DFT results

Calculations on the reaction [C5H4N]* + Ru(EtCp)2 → EtCp* + [C5H4N]Ru(EtCp)* (Ru(EtCp)2 = bis(ethylcyclopentadienyl)ruthenium) at a full inhibitor layer of pyridine (bound by pyridine → C5H4N* + ½ H2; 4.6 per nm²) on Mo(110) (clean surface) (at a gas pressure of 10 Pa, in a 1.54 nm² simulation cell) with transition-state theory on r²SCAN+rVV10 (remark: not checked against measurements; from a constrained structure, not a true saddle; the final products' energy is unknown; with estimated vibrations) yield a log10 of the net rate per site in s⁻¹ at 150 °C, ignoring competing reactions of -64.9, a log10 of the net rate per site in s⁻¹ at 250 °C, ignoring competing reactions of -52.8 and a log10 of the net rate per site in s⁻¹ at 350 °C, ignoring competing reactions of -44.6.
With PBEsol, we obtain for the band of the Ge-Si stretch of SiH2 bonded to Cl and Ge (mixed with the motion of the slab's own bonds; one mode per cell) at the reacting site before the step SiH2Cl* → SiH* + HCl(g) (at two bonded surface atoms (Ge-SiH2Cl and Ge-H)) on otherwise H-covered Si(110) (1.3 nm² cell) (remark: not checked against measurements; less sure, as it couples to atoms that were held; rough, from few k-points) a sum of the two in-plane components of the infrared intensity per cell of 1.3 km/mol.
With r²SCAN on rescaled PBEsol geometries, we obtain for a free-standing 0.68 nm thick (111) film of Pt (space group Fm-3m) (3 atomic layers) (remark: not checked against measurements) an energy per atom relative to the bulk crystal at 0 K of 0.486 eV/atom and an excess energy normalized by the nominal surface area at 0 K of 1.74 J m⁻².
Calculations on a single Pd adatom on monolayer h-BN (unreacted with the surface) with PBEsol (remark: the same calculation in r2SCAN+rVV10 missed its lab check) yield an E$_b$ = E$_{slab}$ + E$_{atom}$ − E$_{slab}$+atom of 1.36 eV.
With HSE06, we obtain for a V_O centre in the near-interface region of the SiO$_2$/4H-SiC(11$\bar{2}$0) system (interface 1, depth 0.6 Å into a-SiO$_2$, 2 silicon neighbors) (remark: one site in one model; shallow levels aren't counted) a stable charge state at the VBM of 4H-SiC of 2 e and an equilibrium charge state at E$_F$ = E$_C$ in 4H-SiC of 0.00 e.
Calculations on the gas-phase dissociative electron attachment e⁻ + MgH(iPr) → Mg(iPr)⁻ + H with PBE0-D3(BJ)//ωB97X-D3(BJ) (remark: not checked against measurements) yield a thermodynamic threshold energy at 0 K of 1.84 eV.
Calculations on fluorine in an interstitial position complexed with hydrogen in an interstitial position ($\mathrm{F_{i}}$–$\mathrm{H_{i}}$) in α-quartz SiO$_2$ (total spin moment of 1 μB in the +1 charge state and 0 μB in the 0 charge state, with a metastable structure in the 0 charge state) with HISS yield a mass-weighted displacement ΔQ between charge states +1 and 0 of 2.27 amu^½ Å and a maximum ionic displacement between the +1 and 0 charge states of 0.20 angstrom.
With PBEsol, we obtain for Mg-substituted m-phase ZrO$_2$ (P21/c) with a Mg cation fraction of 3.12% and a compensating O-vacancy fraction of 1.56% (lattice-matched to the polar phase's (111) plane under +1% biaxial strain, own minimum-energy orientation, cation disorder from a single Zr$_{31}$MgO$_{63}$ SQS) (remark: not checked against measurements; the monoclinic phase is strongly distorted) a pseudocubic short-axis length of 4.942 angstrom, an intermediate edge length of the pseudocubic cell of 5.100 angstrom and a max(a$_{pc}$, b$_{pc}$, c$_{pc}$) of 5.295 angstrom.
Calculations on the reaction 1/2 [Cu(Me-amd)]2(g) + [AlI3]2(g) + 5/2 H2(g) → CuAl2(s) + CH3CHNCH3(g) + HCN(g) + 6 HI(g) (Me-amd: N,N'-dimethylacetamidinate) with rev-vdW-DF2 (remark: this method missed its lab check, putting depositions too far uphill) yield a reaction energy (electronic) of 7.37 eV, a ΔG at 200 °C with each gas at 1 bar of 3.95 eV, a ΔG at 300 °C with each gas at 1 bar of 3.33 eV and a ΔG at 400 °C with each gas at 1 bar of 2.73 eV.
Calculations on wurtzite AlN with O replacing N at the 180° domain wall on (21$\bar{3}$0) (IDB* with kinks every 2½ cells, wall stepping by motion of these kinks, -2% biaxial strain perpendicular to the polar axis, charge state +1, one defect per 81 Å² of wall area) with r²SCAN+rVV10 (remark: not checked against measurements; uncorrected for its images' field, which can attract the wall) yield an E$_b$ (wall step through the defect, easier direction) of 1.077 eV, an E$_b$ (wall step through the defect, harder direction) of 1.080 eV, an overall energy barrier for the domain wall to pass the defect, easier direction of 1.413 eV and a largest overall uphill energy for the domain wall to get past the defect, harder of the two directions of 1.459 eV.
Calculations on an In atom (neighbours O at 2.10, 2.11, 2.17, 2.19 and 2.20 Å; nearest metal Zn at 2.90 Å; 5.07 Å from the defect) at an O vacancy (charge +1; the missing O was bonded to 1 In and 3 Zn; nearest metals Zn at 1.9 Å, Zn at 2.5 Å, In at 2.5 Å, Zn at 2.7 Å and Zn at 3.0 Å) in amorphous ternary oxide containing indium and zinc in a mole ratio of 1 to 2 with LAK on r²SCAN geometries (remark: not checked against measurements; a learned potential made the glass; the isotropic part lacks core polarization; this form is never the stable one in HSE06) yield an a$_{iso}$(¹¹⁵In) of 31.8 MHz, a smallest-magnitude principal value of the ¹¹⁵In hyperfine tensor of 29.9 MHz, a ¹¹⁵In HFCC (intermediate-magnitude principal component) of 30.1 MHz and a principal hyperfine parameter A$_{ii}$ of ¹¹⁵In (largest in magnitude) of 35.3 MHz.
Calculations on an H atom (of a hydroxyl; nearest O at 1.013 and 1.54 Å; its O has Ga at 1.92 Å (which has 5 O), In at 2.21 Å (4 O), In at 2.65 Å (7 O)) at interstitial H (charge -1; as a hydroxyl; nearest metals Ga at 2.3 Å, In at 2.5 Å, In at 2.7 Å, In at 2.7 Å and In at 2.9 Å) in amorphous ternary oxide containing indium and gallium in a mole ratio of 1 to 1 with r2SCAN (remark: such values missed their lab check, which had only other elements; a learned potential made the glass; metals trap two of the electrons, and in HSE06 such forms are almost never as stable as charge +1) yield a C_Q(²H) of 0.159 MHz and a η (EFG) of 0.11.